DFT results

lanthanum platinum silicide (La2Pt3Si) (Pmm2) by r2SCAN meta-GGA -> calculated band gap 0.00 eV
CaSc3AsSe3 (Pm-3m) by r2SCAN meta-GGA -> formation energy -1.85 eV per atom
Mg2SnSe4 (Pnma) by Boltzmann equation in r2SCAN -> share of the lattice thermal conductivity that is tunnelling between modes at 300 K by the Boltzmann equation in r2SCAN 11.73 %, ratio of the best direction's lattice thermal conductivity to the worst's at 300 K by the Boltzmann equation in r2SCAN 1.96, lattice thermal conductivity in its worst direction at 300 K by the Boltzmann equation in r2SCAN 1.22 W/(m K), mean width of the phonons, as a share of their frequency, at 300 K by the Boltzmann equation in r2SCAN 3.30 %, mean lattice thermal conductivity in r2SCAN at 300 K 1.83 W/(m K)
SrMnO3 (Pm-3m) by r2SCAN meta-GGA -> largest atomic moment 2.39 μB, magnetisation 0.00 T, lead of parallel spins over the best other order -107 meV per magnetic atom; vs lab value: ordered moment 2.6 μB (cubic, for Mn, 77 K)
titanium monophosphide (TiP) (Fm-3m) by r2SCAN meta-GGA -> spin polarisation of the current, negative for the minority spin 0.00 %, lowest plasma frequency of any direction 5.80 eV, highest plasma frequency of any direction 5.80 eV, resistivity times mean free path 8.5 10⁻¹⁶ Ω m², resistivity times mean free path, along the best axis 8.5 10⁻¹⁶ Ω m², resistivity times mean free path, along the worst axis 8.5 10⁻¹⁶ Ω m²
strontium copper silicide (SrCu4Si3) (P4/mmm), (102) face by r2SCAN meta-GGA -> surface energy 0.94 J/m²
titanium molybdenum carbide (Ti4MoC5) (P6_3/mmc) by r2SCAN meta-GGA -> volume 10.1 Å³ per atom
Mg2Si2SbP3 (C2), (30-1) surface by r2SCAN meta-GGA -> surface energy 0.74 J/m²